compound; space group; functional; r2SCAN-calculated gap including spin-orbit effects [eV]
C₈H₈BrN₃O₂S; #2; r2SCAN + spin-orbit coupling; 3.08
AgZn3GaS5; P1; r2SCAN + spin-orbit coupling; 2.17
Fr₅NpO₆; #12; r2SCAN + spin-orbit coupling; 1.20
C₁₂H₁₇Cl₂NO₄; #2; r2SCAN + spin-orbit coupling; 1.38
TlY2F7; Cmmm; r2SCAN + spin-orbit coupling; 5.52
BaMgGeS4; P21/m; r2SCAN + spin-orbit coupling; 2.20
Mg₂ZnN₂; #139; r2SCAN + spin-orbit coupling; 0.73
C₁₀H₁₂O₄; #14; r2SCAN + spin-orbit coupling; 5.70